- Al<sub>2</sub>In<sub>2</sub>Se<sub>3</sub>Te in Pm, No. 6: SevenNet-l3i5+D3(BJ) (machine-learned potential) formation energy per atom -0.50 eV/atom
- CoGa<sub>6</sub>La in P4/mmm, No. 123: rev-vdW-DF2 formation energy per atom -0.43 eV/atom
- AgEuFTe in P4/nmm, No. 129: r²SCAN (remark: doubtful: it includes the strain energy of another functional's geometry) formation energy per atom -2.09 eV/atom
- MoO<sub>2</sub>Pb in P3m1, No. 156: LDA formation energy per atom -1.45 eV/atom
- CdN<sub>2</sub>Ti in Pna2<sub>1</sub>, No. 33: rSCAN (remark: doubtful: it includes the strain energy of another functional's geometry) formation energy per atom -0.90 eV/atom
- Hg<sub>3</sub>STe<sub>3</sub>Zn in R3m, No. 160: PBEsol formation energy per atom -0.21 eV/atom
- As<sub>2</sub>GeMg<sub>2</sub>P<sub>2</sub>Si in P1, No. 1, P1 configuration, 50% heteroatomic pairs: PBEsol formation energy per atom -0.30 eV/atom
- Mg<sub>3</sub>Mn<sub>2</sub>Ni in P4/mmm, No. 123: PBEsol formation energy per atom 0.24 eV/atom